Formula, Symmetry, Theory, Energy of formation [eV/atom]
Cu2Sn3, R-3c, r2SCAN meta-GGA, 0.11